Simulation summary

| crystal | space group | system | theory | result | experimental value |
|---|---|---|---|---|---|
| HfTi2Mo3N6 | P3m1 | - | r2SCAN | lattice constant a 2.910 Å; lattice constant c 16.72 Å; density 8.753 g/cm³; mean distance to the nearest neighbour 2.164 Å; shortest distance from Ti to its first shell of neighbours 2.111 Å; longest distance from Ti to its first shell of neighbours 2.142 Å | - |
| anatase hafnium(IV) oxide | I41/amd, no. 141 | +0.5% biaxial strain in the (001) plane | HSE06@PBE | calculated smallest direct gap 6.514 eV | unstrained HfO2 (phase not stated): smallest direct gap 5.9 eV |
| Li2FeSe3 | Cm, no. 8 | - | PBEsol | density of states within about 0.4 eV of the Fermi level 0.511 states/eV per atom | - |
| hexagonal gallium mononitride | - | +1.2% biaxial strain in the (11-20) plane | PET-MAD-S 1.6+D3(BJ) (machine-learned potential) | energy relative to the unstrained cell 4.016 meV/atom; mean in-plane stress, positive in tension 4.677 GPa | - |